DFT results

HISS gives V₄Rh₄As₃P (space group Pm) (in the Nb₄Rh₄As₃P lattice) a calculated band gap Eg of 0.0 eV.

PBEsol+D3 predicts that CaF2 (space group P63/mmc) (at 4 GPa) has a calculated band gap Eg of 6.2 eV. Measurements on CaF2 (fluorite, Fm-3m) at ambient pressure find a band gap of 12.0 eV.